First-principles data

PBE+D3(BJ) run on WNbO4 [Cm, monoclinic] finished: volume = 11.9 Å³/atom
HSE06 run on Zn2YLaCs2Te6 [C2/m, monoclinic] finished: calculated band gap = 2.29 eV
AM05 run on HfTiSi4 [F222], (110) surface, 4.2 Å film finished: density of states within about 0.2 eV of the Fermi level = 0.438 states/eV per atom
TPSS run on Cd2ZnMg3Te6 [P31m, trigonal] finished: calculated band gap = 1.53 eV